First-principles data

Compound; Space group; System; Method; Remark; Result
Sb2Te3 (antimony telluride); -; antimony recoil atom, Bi2Te3-type, 6 Te nearest neighbours, 140 atoms, 0 K, lattice fixed at r2SCAN+rVV10, PKA launched about 3° off [10-10], 42° away from a bonded neighbour, passing 2.1 Å from the Te atom lying 2.4 Å ahead, one run with an 9.95 eV PKA; r2SCAN molecular dynamics; -; "instantaneous KE of the primary recoil (t = 77.86 fs) 3.44 eV; instantaneous KE of the primary recoil (t = 119.68 fs) 0.67 eV; instantaneous KE of the primary recoil (t = 170.38 fs) 0.23 eV; instantaneous KE of the primary recoil (t = 260.38 fs) 0.18 eV; instantaneous KE of the primary recoil (t = 387.88 fs) 0.14 eV; instantaneous KE of the primary recoil (t = 575.38 fs) 0.06 eV"
InGaAs2; -; arsenic recoil atom, CuAu-ordered zinc blende structure, bonded to 2 Ga and 2 In, 144-atom cell at 0 K, kicked along [1 -0.15 -0.7], 42° from pointing at a bonded neighbour, on a line that passes 1.1 Å from the As atom 4.2 Å ahead, one trajectory after a recoil of 15.7 eV; r2SCAN molecular dynamics; -; "instantaneous KE of the primary recoil (t = 6.56 fs) 14.89 eV; instantaneous KE of the primary recoil (t = 8.38 fs) 14.41 eV; instantaneous KE of the primary recoil (t = 12.11 fs) 13.17 eV; instantaneous KE of the primary recoil (t = 18.08 fs) 11.09 eV; instantaneous KE of the primary recoil (t = 26.76 fs) 9.82 eV; instantaneous KE of the primary recoil (t = 40.39 fs) 8.70 eV"
Si2N2O; -; recoiling N atom, sinoite structure, axes c < b < a, bonded to 3 Si, 200-atom cell at 0 K, kicked along [0.24 -0.08 -1], 35° from pointing at a bonded neighbour, on a line that passes 1.0 Å from the Si atom 1.4 Å ahead, one trajectory after a recoil of 20.6 eV; r2SCAN molecular dynamics; -; "instantaneous KE of the primary recoil (t = 26.07 fs) 2.29 eV; instantaneous KE of the primary recoil (t = 40.03 fs) 1.15 eV; instantaneous KE of the primary recoil (t = 60.18 fs) 0.19 eV; instantaneous KE of the primary recoil (t = 88.25 fs) 0.41 eV; instantaneous KE of the primary recoil (t = 130.13 fs) 0.12 eV; instantaneous KE of the primary recoil (t = 194.57 fs) 0.14 eV"
InP (indium phosphide); F-43m, no. 216; indium recoil atom, single 10.9 eV recoil event, 4 P nearest neighbours, 144-atom supercell at 0 K, initial velocity ~3° from [-1-1-1] and 68° from the vector to one of those neighbours, aimed to miss the P atom 4.4 Å ahead by 2.2 Å; r2SCAN molecular dynamics; may be off, as a trajectory didn't conserve energy well; "instantaneous KE of the primary recoil (t = 7.84 fs) 10.54 eV; instantaneous KE of the primary recoil (t = 10.51 fs) 10.34 eV; instantaneous KE of the primary recoil (t = 15.94 fs) 9.89 eV; instantaneous KE of the primary recoil (t = 24.31 fs) 9.19 eV; instantaneous KE of the primary recoil (t = 33.02 fs) 8.41 eV; instantaneous KE of the primary recoil (t = 51.96 fs) 6.30 eV"
GaSb (gallium antimonide); F-43m, no. 216; antimony recoil atom, primary knock-on atom with 4 bonds to Ga, given 15.7 eV of kinetic energy roughly 3° from [110], 33° from head-on with a bonded neighbor, aimed 0.2 Å wide of the Sb atom 4.3 Å ahead, one 144-atom simulation at 0 K; r2SCAN molecular dynamics; -; "instantaneous KE of the primary recoil (t = 76.39 fs) 2.42 eV; instantaneous KE of the primary recoil (t = 117.43 fs) 0.89 eV; instantaneous KE of the primary recoil (t = 174.83 fs) 0.02 eV; instantaneous KE of the primary recoil (t = 257.33 fs) 0.07 eV; instantaneous KE of the primary recoil (t = 384.83 fs) 1.06 eV; instantaneous KE of the primary recoil (t = 579.79 fs) 0.44 eV"
GaN; P63mc; recoiling Ga atom, wurtzite structure, bonded to 4 N, 192-atom cell at 0 K, kicked along [-0.7 1 -0.3 0.12], 50° from pointing at a bonded neighbour, on a line that passes 0.8 Å from the Ga atom 3.1 Å ahead, one trajectory after a recoil of 35.7 eV; r2SCAN molecular dynamics; -; "instantaneous KE of the primary recoil (t = 57.61 fs) 1.30 eV; instantaneous KE of the primary recoil (t = 87.96 fs) 0.13 eV; instantaneous KE of the primary recoil (t = 129.76 fs) 0.16 eV; instantaneous KE of the primary recoil (t = 194.95 fs) 0.12 eV; instantaneous KE of the primary recoil (t = 290.02 fs) 0.24 eV; instantaneous KE of the primary recoil (t = 436.63 fs) 0.01 eV"
BN; F-43m; recoiling N atom, bonded to 4 B, 184-atom cell at 0 K, kicked about 3° off [111], 68° from pointing at a bonded neighbour, on a line that passes 0.2 Å from the B atom 4.7 Å ahead, one trajectory after a recoil of 32.6 eV; r2SCAN molecular dynamics; -; "instantaneous KE of the primary recoil (t = 2.66 fs) 28.52 eV; instantaneous KE of the primary recoil (t = 3.74 fs) 25.40 eV; instantaneous KE of the primary recoil (t = 5.44 fs) 19.42 eV; instantaneous KE of the primary recoil (t = 8.01 fs) 9.95 eV; instantaneous KE of the primary recoil (t = 12.44 fs) 2.86 eV; instantaneous KE of the primary recoil (t = 18.43 fs) 3.77 eV"
InGaZnO4 (IGZO); -; oxygen recoil atom, layered, Ga/Zn-ordered structure, axes b < a < c, bonded to 3 In and 1 Zn, 182-atom cell at 0 K, kicked along [-0.74 1 -0.52], 51° from pointing at a bonded neighbour, on a line that passes 0.7 Å from the Ga atom 3.8 Å ahead, one trajectory after a recoil of 17.2 eV; r2SCAN molecular dynamics; may be off, as a trajectory didn't conserve energy well; "instantaneous KE of the primary recoil (t = 28.66 fs) 3.23 eV; instantaneous KE of the primary recoil (t = 42.84 fs) 1.25 eV; instantaneous KE of the primary recoil (t = 62.71 fs) 0.86 eV; instantaneous KE of the primary recoil (t = 93.98 fs) 0.12 eV; instantaneous KE of the primary recoil (t = 140.2 fs) 0.24 eV; instantaneous KE of the primary recoil (t = 210.94 fs) 0.23 eV"
AlAs; F-43m; recoiling As atom, bonded to 4 Al, 144-atom cell at 0 K, kicked along [-0.08 -1 -0.75], 33° from pointing at a bonded neighbour, on a line that passes 0.6 Å from the As atom 4.0 Å ahead, one trajectory after a recoil of 46.9 eV; r2SCAN molecular dynamics; -; "instantaneous KE of the primary recoil (t = 60.4 fs) 2.06 eV; instantaneous KE of the primary recoil (t = 88.87 fs) 1.26 eV; instantaneous KE of the primary recoil (t = 134.5 fs) 1.73 eV; instantaneous KE of the primary recoil (t = 202.69 fs) 0.09 eV; instantaneous KE of the primary recoil (t = 299.7 fs) 0.30 eV; instantaneous KE of the primary recoil (t = 451.07 fs) 0.24 eV"
SiO2 (silica); -; silicon recoil atom, α-quartz type, PKA coordinated by 4 O, 180-atom supercell, 0 K, recoil direction [-0.41 0.18 0.24 -1], 51° from the direction to a bonded neighbor, impact parameter 1.2 Å with the O atom 1.1 Å ahead, PKA energy 32.6 eV, single trajectory; r2SCAN molecular dynamics; -; "instantaneous KE of the primary recoil (t = 37.91 fs) 2.51 eV; instantaneous KE of the primary recoil (t = 56.02 fs) 0.49 eV; instantaneous KE of the primary recoil (t = 84.11 fs) 0.82 eV; instantaneous KE of the primary recoil (t = 124.62 fs) 0.60 eV; instantaneous KE of the primary recoil (t = 184.76 fs) 0.43 eV; instantaneous KE of the primary recoil (t = 275.79 fs) 0.20 eV"